First-principles data

Sn2NiF6 (P-3)
functional: HISS
remark: doubtful
electron effective mass: 0.72 electron masses

P1 Rb1 Zn1 (P-6m2, hexagonal)
functional: HSE06
electron effective mass: 0.19 electron masses